First-principles data

| Compound | Symmetry | Method | ΔHf [eV per atom] |
|---|---|---|---|
| KNbS2 | P-6m2 | DFT-r2SCAN | -1.4 |
| rubidium phosphide Rb2P3 | Fmmm | LAK | -0.6 |
| KCuHf(CN2)3 | P63 | r²SCANh | -0.5 |
| lead palladium bromide PbPdBr6 | P42/m | r²SCAN+rVV10 | -0.6 |
| Na2SnS3 | Cc | DFT-r2SCAN | -1.0 |
| strontium iron zirconium oxide Sr4Fe3ZrO12 | R-3 | r²SCAN+U | -2.6 |
| lanthanum actinium fluoride LaAcF6 | P21/m | DFT-PBEsol | -4.2 |
| Ga(OH)F2 | C2 | r²SCAN+rVV10 | -2.3 |